At the PBEsol level, the neutral Sb vacancy (4-fold site) in Cu2BaSb2 (P4/nmm, tetragonal) (calculated in a cell of 30 atoms) shows a density of states N(E) averaged over approximately EF ± 0.4 eV of 0.317 states/eV per atom. According to r2SCAN+SOC, ZrAuGe2 (P4/mmm) has a density of states N(E) averaged over approximately EF ± 0.4 eV of 0.411 states/eV per atom. According to r2SCAN, a neutral B vacancy (site 2 of 2) in InB4Sb5 (Cm) (30-atom cell) has a density of states N(E) averaged over approximately EF ± 0.4 eV of 0.199 states/eV per atom. According to HSE06, substitutional Al on the Si site (site 3 of 3) in Ni3Co2Si10 (I4/mmm, tetragonal) (doped with 5% aluminum) (remark: doubtful) has a density of states N(E) averaged over approximately EF ± 0.4 eV of 0.165 states/eV per atom. At the HSE06 level, PbCuK2N6O12 (Fmmm, orthorhombic) shows a density of states N(E) averaged over approximately EF ± 0.4 eV of 0.000 states/eV per atom and a largest single-site spin moment (m_max) of 0.679 Bohr magnetons. At the r2SCAN level, a neutral H interstitial defect in Ni2RuW (P4/mmm, tetragonal) (calculated in a cell of 32 atoms) shows a density of states N(E) averaged over approximately EF ± 0.4 eV of 0.696 states/eV per atom. According to rev-vdW-DF2, Ga substituting for Al in TiMo2Al (F-43m) (1 in 16) has a density of states N(E) averaged over approximately EF ± 0.4 eV of 0.917 states/eV per atom. According to r2SCAN+SOC, a neutral Cu vacancy in Pt2NiCuAl2 (R3m) (24-atom cell) has a density of states N(E) averaged over approximately EF ± 0.4 eV of 0.527 states/eV per atom. According to HSE06, substitutional Cl on the C site in Hf6CN (P-31c, trigonal) (doped with 25% chlorine) has a density of states N(E) averaged over approximately EF ± 0.4 eV of 0.419 states/eV per atom. According to r2SCAN, Co12WNb2Ta (P3m1, trigonal) has a density of states N(E) averaged over approximately EF ± 0.4 eV of 0.839 states/eV per atom. According to HSE12s, Rh4TiZr3 (P4/mmm, tetragonal) (remark: doubtful: it relaxed to a cell whose proportions differ from the given one's by over 8%) has a density of states N(E) averaged over approximately EF ± 0.4 eV of 0.688 states/eV per atom. According to HSE06, a neutral Ni vacancy in Y3Ni2Zn (P4/mmm) (24-atom cell) has a density of states N(E) averaged over approximately EF ± 0.4 eV of 0.568 states/eV per atom.